- GaSn (space group I-4m2, #119), (100) facet, 13.9 Å thick layer: DFT (PBE) WF 4.1 eV
- ScAg2 (space group I4/mmm, #139), (001) facet, 9.0 Å thick layer: optB88-vdW WF 4.4 eV
- Fe2PtPd (space group Pmmm, #47), (110) facet, 8.7 Å thick layer: WC WF 4.8 eV
- CoAl7 (space group P2/m, #10), (110) facet, 12.1 Å thick layer: DFT (PBEsol) WF 4.1 eV
- MgSc2Al, (110) film, about 7 Å thick: DFT (PBE) (remark: doubtful: the cell isn't fully relaxed) WF 4.1 eV
- ThTl3, (111) slab, ~11 Å thick, outermost Th replaced by Lu: rev-vdW-DF2 (remark: doubtful) WF 4.2 eV
- 1T-vanadium disulfide (space group P-3m1, #164), ultrathin sheet, 1L nanosheet: rev-vdW-DF2 WF 5.7 eV
- W2MoSi4Ge2 (space group C2, #5), (001) facet, 13.4 Å thick layer: HSEsol WF 4.3 eV
- manganese phosphide, (100) slab, ~10 Å thick, outermost P replaced by Te: DFT (PBEsol) WF 4.5 eV
- Mo2P2O (space group R-3m), (0001) surface, 6.2 Å film: DFT-LDA WF 5.1 eV
- IrPd3 (space group P2_1/m, #11), (010) facet, 5.8 Å thick layer: PW91 WF 5.2 eV
- TiMoN2 (space group P-3m1), (10-10) surface, 9.8 Å film: AM05 WF 4.2 eV
- palladium, (111) slab, ~9 Å thick, outermost Pd replaced by Ag: DFT (PBE) WF 4.7 eV
- RhGe (space group Pnma), (001) surface, 9.7 Å film: vdW-DF-cx WF 4.6 eV
- NiAs-type chromium monotelluride (space group P6_3/mmc, #194), (11-20) facet, 6.1 Å thick layer: r2SCAN meta-GGA WF 4.3 eV
- HfZrSnSe6 (space group P312, #149), ultrathin sheet, 3 layers thick: PBE+D3(BJ) (remark: doubtful) WF 5.7 eV
- HfTi2N3 (space group P-3m1, #164), (10-10) facet, 8.0 Å thick layer: DFT (PBE) WF 4.1 eV
- rutile VO2 (space group P42/mnm), (100) surface, 11.3 Å film: PW91 WF 5.7 eV; vs experimental value: VO2 (P21/c): work function = 4.81 eV
- orthorhombic nickel germanide (space group Pnma, #62), (001) facet, 11.7 Å thick layer: DFT-LDA WF 4.5 eV
- Li2AgCd (space group F-43m, #216), (100) facet, 6.9 Å thick layer: rev-vdW-DF2 WF 3.8 eV
- cobalt monophosphide, (100) slab, ~8 Å thick, outermost P replaced by B: DFT-LDA WF 5.4 eV
- BaCaGa4P4 (space group P-3m1), (11-20) surface, 5.9 Å film: optB88-vdW WF 3.8 eV
- MgHg2 (space group C2/m), (001) surface, 20.3 Å film: DFT (PBE) (remark: doubtful: the cells may differ in a second way, such as a distortion that only some of them made, so their differences needn't come from the stated change) WF 2.7 eV
- PtCoO2 (space group R-3m), (11-20) surface, 5.6 Å film: DFT (PBE) WF 4.8 eV